Simulation summary

HSE06-D3(BJ)//r2SCAN+rVV10 gives the ligand transfer F* + AlCl(CH3)2 → CH3* + AlFCl(CH3), which hands CH3 to a top Si atom (originally bonded to 3 O and 1 F) on α-cristobalite SiO₂(101) with an F coverage of 4.9 nm⁻² (1.63 nm² supercell) (remark: not checked against measurements) an initial-state adsorption energy E_ads (negative values indicate binding) of -0.59 eV, an energy of reaction between the separated reactants and the separated products of -0.61 eV, an energy of reaction from the isolated reactants to the adsorbed products, without desorption of -1.28 eV and an energy to desorb the gaseous product of 0.67 eV.
RPBE//r2SCAN+rVV10 predicts that the reaction O-H* + AlMe2(OiPr) → O-AlMe(OiPr)* + CH4 (first ligand exchange) on hydroxylated (0001) surface of α-Al₂O₃ with a bridging OH density of 15.3 nm⁻² (1.37 nm² supercell) (remark: not checked against measurements) has a binding energy before reaction (negative if bound) of -0.61 eV, an E(separated products) − E(separated reactants) of -1.60 eV, a ΔE_rxn from the separated reactants to the separated products, at the most favourable site found of -1.90 eV, an energy of reaction from isolated reactants to adsorbed products, before any product desorbs of -1.53 eV and a desorption energy of the volatile product of -0.07 eV.